DFT results

Q: What does SCAN give for La substituting for Hf in HfSiC2 [R3m] (1 in 7)?
A: The total magnetization of the cell is 1 Bohr magnetons and the largest local magnetic moment (spin contribution) is 0.387 Bohr magnetons.

Q: What does DFT-LDA give for N substituting for Se (site 1 of 3) in nevskite (BiSe) [P-3m1] (1 in 18) (remark: doubtful)?
A: The total magnetization of the cell is 0.001 Bohr magnetons and the largest local magnetic moment (spin contribution) is 0.000 Bohr magnetons.

Q: What does PBE+D3(BJ) give for Sb at the S position (SbS) in CsCNS [Pnma, no. 62] (12.5% Sb-doped)?
A: The total magnetization of the cell is 1 Bohr magnetons and the largest local magnetic moment (spin contribution) is 0.304 Bohr magnetons.

Task: estimate the SCAN result for the neutral N self-interstitial (N<sub>i</sub>) in GeSi<sub>2</sub>N<sub>4</sub> [Cc, no. 9] (28 atoms per supercell).
Answer: total magnetization of the cell 1 Bohr magnetons and largest local magnetic moment (spin contribution) 0.348 Bohr magnetons

Q: What does r²SCAN+rVV10 give for Bi at the Ge position (BiGe) (site 2 of 2) in Ge<sub>5</sub>SiN<sub>8</sub> [I-4, no. 82] (10% Bi-doped)?
A: The total magnetization of the cell is 0.926 Bohr magnetons and the largest local magnetic moment (spin contribution) is 0.142 Bohr magnetons.

Q: What does DFT (PBE) give for a neutral Sn-site vacancy (VSn) (site 2 of 2) in CdZnSn<sub>2</sub>O<sub>6</sub> [R3, no. 146] (40 atoms per supercell)?
A: The total magnetization of the cell is 4 Bohr magnetons and the largest local magnetic moment (spin contribution) is 0.466 Bohr magnetons.

Task: estimate the DFT-LDA result for Br at the Se position (BrSe) (site 1 of 4) in WMoSe<sub>4</sub> [P-3m1, no. 164] (on 1 of 24 sublattice sites) (remark: doubtful).
Answer: total magnetization of the cell 0.000 Bohr magnetons and largest local magnetic moment (spin contribution) 0.000 Bohr magnetons

Q: What does HSE06 hybrid DFT give for Ge at the Sb position (GeSb) (6-fold site) in a sheet of antimony selenide (12.5% Ge-doped) (remark: doubtful: the k-mesh, or the interpolation on it, may be too coarse)?
A: The total magnetization of the cell is 0.997 Bohr magnetons and the largest local magnetic moment (spin contribution) is 0.176 Bohr magnetons.

Q: What does DFT (PBE) give for a neutral Al vacancy (6-fold site) in Al2O3 [R3m] (35-atom cell)?
A: The total magnetization of the cell is 3 Bohr magnetons and the largest local magnetic moment (spin contribution) is 0.447 Bohr magnetons.

Task: estimate the DFT (PBEsol) result for a neutral O vacancy (site 1 of 3) in HfTi3O8 [Cmmm] (24-atom cell) (remark: doubtful: the moment doesn't fit the electron count, so bands are partly filled on this k-mesh).
Answer: total magnetization of the cell 1.626 Bohr magnetons and largest local magnetic moment (spin contribution) 0.294 Bohr magnetons

Q: What does DFT (PBEsol) give for vanadium at the W position (site 3 of 3) in W<sub>3</sub>MoO<sub>12</sub> [P4mm, no. 99] (on 1 of 6 sublattice sites) (remark: doubtful: the moment doesn't fit the electron count, so bands are partly filled on this k-mesh)?
A: The total magnetization of the cell is 0.553 Bohr magnetons and the largest local magnetic moment (spin contribution) is 0.073 Bohr magnetons.

Q: What does DFT (PBEsol) give for Co substituting for Pt in Ir6Pt [Immm] (25% Co) (remark: doubtful)?
A: The total magnetization of the cell is 1.52 Bohr magnetons.

Q: What does DFT-LDA give for a neutral Li interstitial in Zn2SiO4 [I-42d] (28-atom cell) (remark: doubtful)?
A: The total magnetization of the cell is 0.001 Bohr magnetons and the largest local magnetic moment (spin contribution) is 0.000 Bohr magnetons.

Q: What does r2SCAN meta-GGA give for F at the O position (FO) (4-fold site) in M'-yttrium tantalate [P2/c, no. 13] (on 1 of 16 sublattice sites)?
A: The total magnetization of the cell is 1 Bohr magnetons and the largest local magnetic moment (spin contribution) is 0.284 Bohr magnetons.

Q: What does DFT (PBEsol) give for Al substituting for Ge in Ge3N4 [I-43d] (1 in 12)?
A: The total magnetization of the cell is 1 Bohr magnetons and the largest local magnetic moment (spin contribution) is 0.062 Bohr magnetons.

Q: What does DFT (PBEsol) give for C at the N position (CN) (site 3 of 6) in Ga<sub>2</sub>AlN<sub>3</sub> [Cm, no. 8] (on 1 of 18 sublattice sites) (remark: doubtful: the moment doesn't fit the electron count, so bands are partly filled on this k-mesh)?
A: The total magnetization of the cell is 0.651 Bohr magnetons and the largest local magnetic moment (spin contribution) is 0.090 Bohr magnetons.